{"formula": "CaO2", "sg": "Cmcm", "xc": "r²SCAN shifted to the HSE06 gap", "lowest photon energy with direct absorption coefficient α_dir ≥ 1 μm⁻¹ [eV]": 5.18, "calculated absorption onset energy minus bandgap [eV]": 0.75, "lowest photon energy with direct absorption coefficient α_dir ≥ 10 μm⁻¹ [eV]": 7.47, "linear absorption coefficient (direct transitions, 589 nm) [per μm]": 0.00, "ideal PCE at 0.5 μm absorber thickness (direct transitions only) [%]": 0.0}
{"formula": "NpSi", "sg": "#62", "xc": "r²SCAN", "principal component of the electric field gradient at the silicon site [×10²¹ V/m²]": -3.10, "Si quadrupolar asymmetry parameter ηQ": 0.79}